Simulation summary

With PBE, we obtain for a neutral Au-site vacancy (V_{Au}) in half-Heusler YAuPb (24-atom cell) a density of states within about 0.4 eV of the Fermi level of 0.232 states/eV per atom.
Calculations on I substituting for Se (site 1 of 3) in a sheet of As2Se3 (16.7% I) with HSEsol (remark: doubtful) yield an electron affinity of 4.28 eV.
With PBEsol, we obtain for a neutral N-site vacancy (V_{N}) (site 2 of 7) in monoclinic Ga1 In3 N7 Sc3 (space group Cm) (42-atom cell, from the pure elements) a defect formation energy of 1.30 eV.
With rev-vdW-DF2, we obtain for a (110) thin film of Pb1 Se1 (about 13 Å thick, with Cd for the outermost Pb) an ionization energy of 5.29 eV.
Calculations on monoclinic Br4 Co1 Ni1 (space group C2/m) with rev-vdW-DF2 yield a largest spin moment on one atom of 2.377 μB.
With HSE06, we obtain for the (010) surface of brookite TiO2 (space group Pbca) (4.6 Å film) a calculated smallest direct gap of 5.040 eV. In experiments on bulk TiO2 (brookite, Pbca), the band gap is 3.0 eV.
With HSE06@PBE, we obtain for a sheet of BiSb3Se3Te3 (space group Cm) (2 layers) a calculated smallest direct gap of 0.641 eV.
Calculations on a (11-20) slab of trigonal Ge1 Ni2 Pt2 Si1 (space group P3m1) (3.9 Å film) with PBEsol yield a work function of 5.05 eV.